First-principles data

Q: What does MS-PBEl give for an Al5AsSb4(100) slab (Imm2, orthorhombic) (6.4 Å thick) (remark: doubtful: it includes the strain energy of another functional's geometry)?
A: The surface energy is 0.64 J/m².

Task: estimate the GGA-PBEsol result for F substituting for O in CuAl2O4 (Fd-3m) (1 in 16).
Answer: density of states within about 0.4 eV of the Fermi level 0.449 states/eV per atom, spin polarisation near the Fermi level -70.38 %, net spin moment of the cell 3 μB and largest spin moment on one atom 0.555 μB